Simulation summary

the 180° domain wall on (11-20) in wurtzite Al0.750In0.250N, the armchair inversion boundary, one random arrangement of 240 sites | r2SCAN on r2SCAN+rVV10 geometries (remark: not checked against measurements) | domain wall energy density: 296 mJ/m² | average domain wall migration barrier per unit area for a one-step advance of a flat wall: 290 mJ/m²
α-cristobalite SiO2(101) with 4.9 F per nm², etch step (*O)3SiF + F(g) → (*O)2SiF2 + *O• (F• breaking the Si-O back bond, from the Si side), 1.63 nm² cell | transition-state theory on r2SCAN+rVV10 (remark: this method missed its lab check on barriers; a barrierless path may exist; semilocal DFT tends to lower or remove radicals' barriers) | log10 of the unimolecular rate constant in s⁻¹ at 25 °C, adsorbed state to transition state: 11.3 | log10 of the unimolecular rate constant in s⁻¹ at 250 °C, adsorbed state to transition state: 11.7 | log10 of the unimolecular rate constant in s⁻¹ at 600 °C, adsorbed state to transition state: 11.9